[GGA-PBE] Dy2O2Te (space group I4/mmm, #139), biaxially strained by +0.75% in the (001) plane: ε⊥ (normal to the (001) plane) = -0.530 %
[GGA-PBEsol] As2IrKMn (space group I-4m2, #119): DOS near EF (about ±0.2 eV) = 0.358 states/eV per atom, spin polarization near the Fermi level = -20.77 %, largest local spin magnetic moment μ_spin = 2.270 μB
[GGA-PBEsol] InNaO (space group P4/mmm, #123): cell volume per atom = 16.6 A^3/atom
[GGA-PBEsol] ReMoO6 (space group P4/mmm), +1.6% biaxial strain in the (001) plane: ε⊥ (normal to the (001) plane) = -0.253 %
[PET-OMat-S (machine-learned potential)] ordered Hf0.5Zr0.5VSi2 (space group Pm, #6): lowest zone-center optical phonon frequency (negative if imaginary) = 135.3 1/cm
[BLYP] ordered Hf0.5Ti0.5Ge0.5Si0.5O4 (space group I-4m2, #119), at 20 GPa: cell volume per atom = 10.6 A^3/atom
[GGA-PBE] Ba2In2MnO6 (space group I4/mmm): largest local spin magnetic moment μ_spin = 3.708 μB
[GGA-PBEsol] CNZr2 (space group P3m1, #156) (remark: doubtful: it includes the strain energy of another functional's geometry): E_form = -1.48 eV atom⁻¹